Simulation summary

| compound | system | theory | remark | core-level Ru 3d5/2 binding energy (from the Fermi level, calibrated to one measured line) [eV] | core-level Ru 3d5/2 binding-energy shift (relative to the substrate's own line) [eV] |
|---|---|---|---|---|---|
| bare Ru(0001) surface | surface Ru atom (bonded to 9 Ru, and to I of the adsorbate; level with the adsorbate-free surface's top heavy atom; one of 3 alike) beside reacted HI (split into I (on Ru) and H (on Ru)), surface concentration Γ = 0.99 nm⁻² | PBEsol ΔSCF on r2SCAN+rVV10 geometries | its lab check passed, but had no case like this; other products may be lower | 279.73 | -0.26 |